DFT results

| formula | symmetry | system | functional | result |
|---|---|---|---|---|
| Ta2NbB2 | P4/mbm, tetragonal | - | Eliashberg theory (on r²SCAN's linear response, with PBEsol's spin-orbit correction) | r2SCAN electronic specific heat coefficient γ, including any spin-orbit correction 3.37 mJ/(mol K²); anisotropic Eliashberg Tc (r2SCAN, with any spin-orbit correction) 0.0 K; EPC constant λ 0.19; isotropic Eliashberg Tc 0.0 K; electron–phonon coupling constant times mean square phonon energy (r2SCAN, including any spin–orbit correction) 262 meV²; α²F-weighted log-average phonon energy from r2SCAN, including any correction for SOC 27.8 meV |
| Zr4Al2S | I-42d | spin-orbit: if heavy | phonons alone in r²SCAN, at 300 K | resistivity due to phonon scattering at 300 K, calculated with the r2SCAN functional and any correction for spin-orbit interaction 97.99 μΩ-cm; electron mean free path λ at 300 K (r2SCAN, with any SOC correction) 2.5 nm |
| HfN | P63/mmc, hexagonal | - | DFT (r2SCAN) | minimum plasma energy over polarizations 2.10 eV; intermediate-to-maximum principal plasma frequency ratio 0.64; solar absorptance of a flat surface 41 %; luminous transmittance in daylight (10 nm film) 23 %; −Re(ε)/Im(ε) at a wavelength of 532 nm 0.54; R at 532 nm 65 % |
| WC-type HfS | P-6m2, hexagonal | - | DFT (r2SCAN) | shear modulus 101 GPa; Young's modulus 250 GPa |
| LaGaTeO6 | P312, trigonal | - | DFT (r2SCAN) | bulk modulus 146 GPa |
| Sr2TaVO6 | I4/m, tetragonal | - | r²SCAN+U | magnetic moment 0.00 μ_B/atom |
| K2VS2F | P-3m1, trigonal | - | DFT (r2SCAN) | average volume per atom 20.1 Å³/atom |
| MgIn2S4 | P4122, tetragonal | - | HSEsol | magnetic moment 0.00 μ_B/atom |
| Sr2Al6O11 | Pnnm, orthorhombic | - | r²SCAN0 | formation energy -3.39 eV/atom |
| BaUO4 | Pbcm, orthorhombic | - | DFT (r2SCAN) | average volume per atom 16.2 Å³/atom |
| Ca4GaSi3 | Pmm2 | - | r²SCAN+rVV10, from the Fermi surface | mean intraband plasma frequency 2.48 eV |
| CeCd(PO4)2 | I-4m2, tetragonal | - | r²SCAN+rVV10 | shear modulus 47 GPa; Young's modulus 127 GPa |